Computed values

According to DFT (LDA), CaGaGeH (P3m1) has a lowest optical phonon frequency at Γ (imaginary shown as negative) of 154.6 cm^-1.

At the optB88-vdW level, 1T-Se2Ta (+2% biaxial strain in the (0001) plane) shows a lowest optical phonon frequency at Γ (imaginary shown as negative) of 122.0 cm^-1.

According to DFT-PBEsol, NaAlSi (P4/nmm) (+1.5% uniaxial strain along [001], other dimensions held) has a lowest optical phonon frequency at Γ (imaginary shown as negative) of 105.1 cm^-1.

At the DFT-PBE level, IrPt (P4/mmm) shows a lowest optical phonon frequency at Γ (imaginary shown as negative) of 134.9 cm^-1.

According to PET-MAD-S 1.6 (machine-learned potential), AlGa3P5Sb (R3m) has a lowest optical phonon frequency at Γ (imaginary shown as negative) of 22.92 cm^-1.

According to DFT-PBE, MnZnOS (P3m1) has a lowest optical phonon frequency at Γ (imaginary shown as negative) of 76.62 cm^-1.

At the PET-OMat-S (machine-learned potential) level, Al10NiW (P312) shows a lowest optical phonon frequency at Γ (imaginary shown as negative) of 74.19 cm^-1.

At the Stillinger-Weber (force field) level, Cd2SSe (P-4m2) (+2% uniaxial strain along [100], other dimensions held) shows a lowest optical phonon frequency at Γ (imaginary shown as negative) of 115.9 cm^-1.

At the DFT-PBE level, tetragonal FLaO shows a lowest optical phonon frequency at Γ (imaginary shown as negative) of -59.83 cm^-1, an average electronic part of the relative permittivity of 3.610, a directionally averaged long-wavelength refractive index of 1.900 and a refractive index difference ne − no of -0.097.

According to PET-MAD-S 1.6 (machine-learned potential), C4GeSn (P3m1) has a lowest optical phonon frequency at Γ (imaginary shown as negative) of 104.2 cm^-1.

At the DFT-r2SCAN level, vacancy-ordered double perovskite Cl6HfRb2 shows a lowest optical phonon frequency at Γ (imaginary shown as negative) of 18.97 cm^-1.

At the DFT-PBEsol level, O4SiTi (F222) shows a lowest optical phonon frequency at Γ (imaginary shown as negative) of 27.09 cm^-1.

According to DFT-PBEsol, sapphire (Al2O3) (at 12 GPa) has a lowest optical phonon frequency at Γ (imaginary shown as negative) of 323.1 cm^-1 and an average electronic part of the relative permittivity of 3.215. In the lab, Al2O3 (R-3c) at ambient pressure shows an electronic permittivity of 3.1 (single crystal, 300 K).

According to MACE-MPA-0 (machine-learned potential), hexagonal La2O3 (P-3m1) (+1% uniaxial strain along [11-20]) has a lowest optical phonon frequency at Γ (imaginary shown as negative) of 90.29 cm^-1.

At the PET-OMAD-S (machine-learned potential) level, InS2SbTe (Imm2) shows a lowest optical phonon frequency at Γ (imaginary shown as negative) of -91.70 cm^-1.

According to PET-OMat-S (machine-learned potential), Cu4LuPt (F-43m) has a lowest optical phonon frequency at Γ (imaginary shown as negative) of 80.85 cm^-1.

According to BKS (force field), alpha-cristobalite SiO2 (P41212) has a lowest optical phonon frequency at Γ (imaginary shown as negative) of 103.6 cm^-1.

According to DFT (LDA), a nanosheet of S2Zr (+0.75% uniaxial strain along a shortest lattice vector) has a lowest optical phonon frequency at Γ (imaginary shown as negative) of 164.4 cm^-1.

At the MACE-MPA-0 (machine-learned potential) level, NbO6Sr2Ti (P4/mmm) (-1.5% biaxial strain in the (001) plane) shows a lowest optical phonon frequency at Γ (imaginary shown as negative) of -108.6 cm^-1.

According to PBE+D3, AlGaInSb3 (Cm) has a lowest optical phonon frequency at Γ (imaginary shown as negative) of 45.84 cm^-1.

At the MACE-MPA-0+D3(BJ) (machine-learned potential) level, anti-K2NiF4-type Ba4OSb2 shows a lowest optical phonon frequency at Γ (imaginary shown as negative) of -53.78 cm^-1.

At the MACE-MPA-0 (machine-learned potential) level, InNb6Sn (Pm-3) shows a lowest optical phonon frequency at Γ (imaginary shown as negative) of 74.45 cm^-1.

According to DFT-r2SCAN, InN2Sc (P4/mmm) (+3.6% uniaxial strain along [110], other dimensions held) has a lowest optical phonon frequency at Γ (imaginary shown as negative) of 74.31 cm^-1.

According to DFT-PBEsol, NSSn2 (P4/mmm) has a lowest optical phonon frequency at Γ (imaginary shown as negative) of -201.1 cm^-1.

At the SevenNet-0+D3(BJ) (machine-learned potential) level, MoSeTe (R3m) shows a lowest optical phonon frequency at Γ (imaginary shown as negative) of 95.68 cm^-1.

According to PET-OMat-S (machine-learned potential), HfO4Sn (Cmmm) (+3% shear strain between [010] and [001]) has a lowest optical phonon frequency at Γ (imaginary shown as negative) of 69.72 cm^-1.

According to PET-MAD-S 1.6 (machine-learned potential), GeMoPd (P4/nmm) has a lowest optical phonon frequency at Γ (imaginary shown as negative) of 79.49 cm^-1.

At the DFT-PBEsol level, a nanosheet of PdTe2 (-2% biaxial strain in its plane) shows a lowest optical phonon frequency at Γ (imaginary shown as negative) of 61.58 cm^-1.

According to DFT-r2SCAN, a sheet of MoTe4Br (+2% uniaxial strain in its plane, at right angles to a shortest lattice vector) has a lowest optical phonon frequency at Γ (imaginary shown as negative) of 16.58 cm^-1.

According to SevenNet-l3i5 (machine-learned potential), GaO3Sc (R32) has a lowest optical phonon frequency at Γ (imaginary shown as negative) of 155.4 cm^-1.

At the PET-OMAD-S (machine-learned potential) level, Bi2O3 (P-3m1) (at 4.5 GPa) shows a lowest optical phonon frequency at Γ (imaginary shown as negative) of 67.95 cm^-1.

According to MACE-MPA-0+D3(BJ) (machine-learned potential), AlO3Y (C2/m) has a lowest optical phonon frequency at Γ (imaginary shown as negative) of -104.1 cm^-1.